Calculated properties

Compound	Space group	Case	Method	Remark	Energy difference ΔE with respect to the Pm-3m phase [meV/atom]
cubic PbTiO3	Pm-3m	started as Pmmm	PBE0	doubtful: it includes the strain energy of another functional's geometry	-0.01
antimony	R-3m, no. 166	initialized in the P21/m phase	DFT-LDA	doubtful: it includes the strain energy of another functional's geometry	9.69
cubic perovskite lead hafnate	-	Pmmm initial structure	vdW-DF-cx	-	0.00
hexagonal yttrium orthoaluminate	P6_3/mmc, no. 194	-	rSCAN	doubtful: it includes the strain energy of another functional's geometry	-5.80
B1 rubidium fluoride	-	-	DFT-LDA	doubtful: it includes the strain energy of another functional's geometry	-55.97
sodium niobate	Pm, no. 6	-	SevenNet-0 (machine-learned potential)	doubtful	-13.05
lanthanum aluminate	Imma, no. 74	-	DFT (PBEsol)	-	-5.43
cubic barium titanate	Pm-3m, no. 221	Pmmm initial structure	r2SCAN+rVV10	-	0.03